First-principles data

CsGaPH in P3m1, trigonal by HSE06 => volume per atom 23.2 Å3/atom
ordered Hf0.5Ti0.5S2 in Pmn21, orthorhombic by r2SCAN => volume per atom 22.1 Å3/atom
Na3TeF in Pm-3m, cubic by HSE06 => volume per atom 20.6 Å3/atom
LaYCo in Immm, orthorhombic, under 8 GPa by PET-OMat-S (machine-learned potential) => volume per atom 22.5 Å3/atom